First-principles data

calcite-type NaNO₃, germanium atom occupying a nitrogen lattice site (Ge_N), 1 in every 6 substituted / r²SCAN / net spin moment of the cell 1 μB / largest spin moment on one atom 0.216 μB